First-principles data

Calculations on the reaction SiH2* → SiH* + H* (decomposition of an adsorbed fragment; the group's H moves to a surface Ge atom that is bonded to its site) bridging neighbouring atoms of two dimers in one row (Si and Si) on otherwise clean Si0.5Ge0.5(001)(2×1) of an unrelaxed epilayer lattice-locked to silicon, −2.0% biaxial strain (lateral cell area of 2.36 nm²) with r²SCAN+rVV10 (remark: one random arrangement of the alloy; the reference surface relaxed to a lower form) yield a TS distance between the H and Ge atoms that become bonded of 1.69 angstrom, a d(Si–H) at the TS (bond cleaved) of 2.02 angstrom and a lower-bound estimate of the transition structure's imaginary frequency of 570 cm⁻¹. With r²SCAN+rVV10, we obtain for the reaction Ge-H* + Ge2H6 → Ge-GeH3* + GeH4 on Ge(100)-(2×1):H with one H per dimer atom (slab cell with a surface area of 1.28 nm²) a H–Ge separation at the saddle point for the bond that forms of 1.68 angstrom, a Ge-Ge separation at the saddle point (bond formed in the reaction) of 3.74 angstrom, a dTS(Ge–H) of the bond cleaved in the reaction of 2.07 angstrom, a transition-state distance of the cleaved Ge-Ge bond of 2.95 angstrom and a lower bound on the imaginary frequency along the reaction coordinate at the transition state of 399 cm⁻¹.